Calculations on HfZrN (Cmmm) with GGA-PBEsol yield a largest N–ligand distance in the first coordination shell of 2.251 Å.